Crystal & Symmetry & Method & Bulk modulus B$_{0}$ [GPa] \\
\hline
CsBe4Bi3 & P4/mmm & DFT-r2SCAN & 33 \\